When the aqueous cleavage of the Ge-O bond of Ge(OGeH3)2(OH)-OGeH3 (a cluster model of GeO2) by acid hydrolysis with H3O⁺ (3 further explicit waters, etchant at 1 mol/L, associative path) is calculated with LC-ωPBE-D3(BJ)/SMD//B3LYP-D4 (remark: this method missed its lab check; the change with temperature is unreliable; probably too high, as the hydronium must stay beside the bond), the decadic logarithm of the Eyring–Polanyi rate per bond in s⁻¹ at 80 °C with etchant at 1 mol dm⁻³ is 3.6 and the decadic logarithm of the Eyring–Polanyi rate per bond in s⁻¹ at 160 °C with etchant at 1 mol dm⁻³ is 3.2.
When the reaction ZrCp2Cl2(g) + 2 SiH3CH3(g) → ZrSi2(s) + 2 CpH(g) + 2 CH4(g) + 2 HCl(g) is calculated with rev-vdW-DF2 (remark: this method missed its lab check, putting depositions too far uphill), the reaction energy (electronic) is 2.53 eV, the free energy of reaction, ΔGr, at 200 °C and a partial pressure of 1 bar for each gas is 0.80 eV, the free energy of reaction, ΔGr, at 300 °C and a partial pressure of 1 bar for each gas is 0.43 eV and the free energy of reaction, ΔGr, at 400 °C and a partial pressure of 1 bar for each gas is 0.06 eV.